{"formula": "Li2ZnSnSeTe3", "sg": "Cm", "xc": "MACE-MPA-0 (machine-learned potential)", "shear modulus (Hill average) [GPa]": 11.71, "Young's modulus (Hill average) [GPa]": 30.80, "Poisson's ratio (Hill average)": 0.315, "longitudinal speed of sound in a polycrystal [km/s]": 3.086, "transverse speed of sound in a polycrystal [km/s]": 1.603, "elastic Debye temperature [K]": 171.8}
{"formula": "intermetallic ScTi₂Al₄", "sg": "I4/mmm", "xc": "WC", "theoretical band gap [eV]": 0.00}
{"formula": "intermetallic Co₂RhNi₃Mg₆", "sg": "Immm", "case": "+1% isotropic strain within the (001) plane", "xc": "PET-MAD-S 1.6 (machine-learned potential)", "lowest optical phonon at the zone centre (negative if imaginary) [cm⁻¹]": 66.89}
{"formula": "perovskite KZnF₃", "case": "+3% isotropic strain within the (001) plane", "xc": "LDA", "theoretical band gap [eV]": 3.35}